PBEsol on HSE06 geometries predicts that Fe on In's site in bixbyite In2O3 (Ia-3) (charge +2, spin 3/2, on the In site with 6 O at a mean 2.18 Å, about S6 symmetry, nucleus: In with 6 O at 2.11 to 2.25 Å, 3.84 Å from the atom with the most spin, mean of 6 alike) has a quadrupolar coupling constant CQ of ¹¹⁵In of -144 MHz and a ∫(ρ↑ − ρ↓) dV over the atom's Voronoi cell of 0.001 electrons. DD-PBE0 on HSE06 geometries predicts that a hafnium–vacancy defect pair (HfIn–VIn) in indium gallium zinc oxide (P2/m) (Ga and Zn ordered in rows, charge -1, spin 1/2, on the In site with 6 O at a mean 2.19 Å and the In site with 6 O at a mean 2.19 Å, about C1 symmetry, nucleus: In with 6 O at 2.10 to 2.26 Å, 2.23 Å from the atom with the most spin) has a quadrupolar coupling constant CQ of ¹¹⁵In of 161 MHz and a ∫(ρ↑ − ρ↓) dV over the atom's Voronoi cell of -0.005 electrons.